Calculated properties

PBEsol gives the (100) surface of Ag₈Sn₃ [No. 12] (9.1 Å thick) an E_vac − EF of 4.3 eV. r²SCAN+SOC gives the (112̄0) surface of ScAu₂Zn₂Ga [No. 164] (8.9 Å thick) an E_vac − EF of 4.3 eV. HSE06 predicts that the (010) surface of Zr₂TiRuN₄ [No. 11] (8.0 Å thick) has an E_vac − EF of 3.0 eV. r2SCAN predicts that a (110) thin film of Sr₂Cu (slab thickness of about 8 Å) has an E_vac − EF of 2.6 eV. LDA predicts that the (100) surface of Cu₅Ge [No. 12] (3.8 Å thick) (remark: doubtful) has an E_vac − EF of 4.5 eV. PBEsol predicts that the (101) surface of Sm₂BiO₂ [No. 139] (3.8 Å thick) has an E_vac − EF of 3.7 eV. WC predicts that the (001) surface of WNi₈ [No. 139] (5.3 Å thick) has an E_vac − EF of 4.6 eV. LDA predicts that the (100) surface of MoPt₄ [No. 87] (15.5 Å thick) has an E_vac − EF of 5.6 eV.